{"formula": "(2×2)-O/Ru(0001) (0.25 ML, hcp hollow)", "case": "surface Ru atom (bonded to O and 9 Ru, and to Br of the adsorbate; 1.1 Å below the adsorbate-free surface's top heavy atom; one of 3 alike) beside adsorbed atomic Br, surface coverage 0.99 nm⁻²", "xc": "PBEsol ΔSCF on r2SCAN+rVV10 geometries", "Ru 3d5/2 core-level binding energy relative to EF (calibrated against one experimental peak) [eV]": 280.18, "ruthenium 3d5/2 core-electron binding energy shift (ΔCEBE) from the same level in the substrate [eV]": 0.19}